Computed values

With r2SCAN+rVV10, we obtain for hexagonal ZnO(11-20) with a cubic Rb2Se(110) overlayer a work per unit area to separate the interface into two free surfaces of 0.798 J/m², a smallest cross-interface atomic separation of 2.39 Å and a potential step due to the interface dipole of -1.31 eV.
Calculations on Im-3m Fe(100) on P213 RuSi(100), fit 2 with r2SCAN+rVV10 (remark: this method failed a lab check: work of separation) yield a work per unit area to separate the interface into two free surfaces of 3.45 J/m².
Calculations on rhombohedral RbSmO2(0001) with a tetragonal Cu2HgSiTe4(001) overlayer with r2SCAN+rVV10 yield a work per unit area to separate the interface into two free surfaces of 0.235 J/m², a smallest cross-interface atomic separation of 3.51 Å and a potential step due to the interface dipole of 2.19 eV.
With r2SCAN+rVV10, we obtain for rhombohedral ZnTiO3(01-15) with a cubic BeS(110) overlayer, fit 3 a work per unit area to separate the interface into two free surfaces of 0.918 J/m², a smallest cross-interface atomic separation of 1.55 Å and a potential step due to the interface dipole of 0.909 eV.
With r2SCAN+rVV10, we obtain for Fm-3m Cu(100) on P-4m2 Ga2AsP(001) [zincblende (100)], fit 4 (remark: this method failed a lab check: work of separation) a work per unit area to separate the interface into two free surfaces of 1.80 J/m².
Calculations on orthorhombic Li2PdO2(001) with a hexagonal BaNiO3(10-10) overlayer with r2SCAN+rVV10 yield a work per unit area to separate the interface into two free surfaces of 1.20 J/m², a smallest cross-interface atomic separation of 1.96 Å and a potential step due to the interface dipole of -1.33 eV.
With r2SCAN+rVV10, we obtain for hexagonal MoSe2(0001) with a tetragonal LaOF(100) overlayer, fit 2 a work per unit area to separate the interface into two free surfaces of 0.372 J/m², a smallest cross-interface atomic separation of 3.28 Å and a potential step due to the interface dipole of -0.457 eV.
Calculations on hexagonal Ru(10-11) with a cubic LaMg(111) overlayer, fit 4 with r2SCAN+rVV10 yield a work per unit area to separate the interface into two free surfaces of 3.52 J/m², a smallest cross-interface atomic separation of 2.51 Å and a work function of LaMg minus that of Ru of -2.59 eV.
With r2SCAN+rVV10, we obtain for fcc Rh(111) with a cubic VH2(111) overlayer a work per unit area to separate the interface into two free surfaces of 3.72 J/m², a smallest cross-interface atomic separation of 1.74 Å and a work function of VH2 minus that of Rh of -0.769 eV.
With r2SCAN+rVV10, we obtain for fcc Al(110) with a cubic SrMg(110) overlayer a work per unit area to separate the interface into two free surfaces of 1.49 J/m², a smallest cross-interface atomic separation of 2.80 Å and a work function of SrMg minus that of Al of -1.33 eV.
Calculations on W(110) on top of Ti2N(110) with r2SCAN+rVV10 yield a reversible work per unit area to separate the interface into two free surfaces of 3.69 J/m², an adhesion work (no more than twice the surface energy of the metal) of 3.69 J/m², a wetting angle of 93.3 degrees and an interface spacing of 2.00 Å.
Calculations on orthorhombic PtGe2(101) with a hexagonal Mg(10-10) overlayer, fit 2 with r2SCAN+rVV10 yield a work per unit area to separate the interface into two free surfaces of 2.17 J/m², a smallest cross-interface atomic separation of 2.55 Å and a work function of Mg minus that of PtGe2 of -1.03 eV.
Calculations on hexagonal Ru(0001) with a trigonal SiTe2(0001) overlayer with r2SCAN+rVV10 yield a work per unit area to separate the interface into two free surfaces of 2.33 J/m², a smallest cross-interface atomic separation of 2.57 Å and a work function of SiTe2 minus that of Ru of -0.425 eV.
With r2SCAN+rVV10, we obtain for Fm-3m Xe(100) on P63/mmc CuScO2(10-10) a work per unit area to separate the interface into two free surfaces of 0.171 J/m², a smallest cross-interface atomic separation of 3.45 Å and a potential step due to the interface dipole of -0.141 eV.
Calculations on rhombohedral MgPdF6(21-3-2) with a tetragonal MgF2(110) overlayer with r2SCAN+rVV10 yield a work per unit area to separate the interface into two free surfaces of 0.844 J/m², a smallest cross-interface atomic separation of 1.90 Å and a potential step due to the interface dipole of 0.245 eV.
Calculations on cubic ZnS(110) with a cubic Mo3Si(110) overlayer with r2SCAN+rVV10 (remark: this method failed a lab check: work of separation) yield a work per unit area to separate the interface into two free surfaces of 2.19 J/m².
With r2SCAN+rVV10, we obtain for P63/mmc Cd(0001) on P-6m2 NbN(10-11) a work per unit area to separate the interface into two free surfaces of 2.26 J/m², a smallest cross-interface atomic separation of 2.72 Å and a work function of Cd minus that of NbN of 0.305 eV.
With r2SCAN+rVV10, we obtain for fcc Au(111) with a tetragonal MnAl(201) overlayer, fit 2 a work per unit area to separate the interface into two free surfaces of 3.05 J/m², a smallest cross-interface atomic separation of 2.64 Å and a work function of MnAl minus that of Au of -1.02 eV.
With r2SCAN+rVV10, we obtain for orthorhombic Pd3B(110) with a bcc Li(100) overlayer a work per unit area to separate the interface into two free surfaces of 2.75 J/m², a smallest cross-interface atomic separation of 2.27 Å and a work function of Li minus that of Pd3B of -1.84 eV.
With r2SCAN+rVV10, we obtain for cubic Rb2Se(110) with a cubic ScF3(110) overlayer a work per unit area to separate the interface into two free surfaces of 0.880 J/m², a smallest cross-interface atomic separation of 2.64 Å and a potential step due to the interface dipole of 3.01 eV.
With r2SCAN+rVV10, we obtain for monoclinic Y2Si2O7(110) with a B2 HoRh(110) overlayer (remark: this method failed a lab check: work of separation) a work per unit area to separate the interface into two free surfaces of 1.53 J/m².
Calculations on F-43m BP(110) on Fm-3m NaCl(110) with r2SCAN+rVV10 yield a work per unit area to separate the interface into two free surfaces of 0.277 J/m², a smallest cross-interface atomic separation of 1.98 Å and a potential step due to the interface dipole of 2.17 eV.
With r2SCAN+rVV10, we obtain for monoclinic BiVO4(010) with a cubic ZnS(100) overlayer a work per unit area to separate the interface into two free surfaces of 0.860 J/m², a smallest cross-interface atomic separation of 2.13 Å and a potential step due to the interface dipole of 0.348 eV.
Calculations on Fm-3m Cu(100) on I4/m Ta4N5(001) with r2SCAN+rVV10 yield a work per unit area to separate the interface into two free surfaces of 2.11 J/m², a smallest cross-interface atomic separation of 2.02 Å and a work function of Cu minus that of Ta4N5 of 1.94 eV.
Calculations on bcc W(110) with a hcp Lu(10-11) overlayer with r2SCAN+rVV10 yield a work per unit area to separate the interface into two free surfaces of 3.77 J/m², a smallest cross-interface atomic separation of 2.84 Å and a work function of Lu minus that of W of -1.50 eV.
With r2SCAN+rVV10, we obtain for γ′-Cu3Al(001) with a cubic DyH2(111) overlayer a work per unit area to separate the interface into two free surfaces of 2.02 J/m², a smallest cross-interface atomic separation of 1.72 Å and a work function of DyH2 minus that of Cu3Al of -1.89 eV.
With r2SCAN+rVV10, we obtain for hexagonal VP(10-10) with a CaCu5-type YCo5(11-21) overlayer a work per unit area to separate the interface into two free surfaces of 3.89 J/m², a smallest cross-interface atomic separation of 2.17 Å and a work function of YCo5 minus that of VP of -0.899 eV.
With r2SCAN+rVV10, we obtain for cubic BaSnO3(100) with a trigonal Pr2O2S(0001) overlayer a work per unit area to separate the interface into two free surfaces of 1.49 J/m², a smallest cross-interface atomic separation of 2.00 Å and a potential step due to the interface dipole of 0.00871 eV.
Calculations on P63/mmc InGaO3(10-12) on Fm-3m SnTe(110) with r2SCAN+rVV10 yield a work per unit area to separate the interface into two free surfaces of 0.972 J/m², a smallest cross-interface atomic separation of 2.09 Å and a potential step due to the interface dipole of 0.949 eV.
Calculations on cubic BaSnO3(110) with a tetragonal CuGaSe2(101) overlayer with r2SCAN+rVV10 yield a work per unit area to separate the interface into two free surfaces of 0.652 J/m², a smallest cross-interface atomic separation of 1.92 Å and a potential step due to the interface dipole of 0.445 eV.
Calculations on tetragonal CuGaS2(110) with a cubic SrN2O6(110) overlayer with r2SCAN+rVV10 yield a work per unit area to separate the interface into two free surfaces of 0.352 J/m², a smallest cross-interface atomic separation of 2.10 Å and a potential step due to the interface dipole of -0.971 eV.
With r2SCAN+rVV10, we obtain for zinc-blende ZnTe(110) with an orthorhombic MoO3(100) overlayer, fit 2 a work per unit area to separate the interface into two free surfaces of 0.204 J/m², a smallest cross-interface atomic separation of 2.70 Å and a potential step due to the interface dipole of 1.48 eV.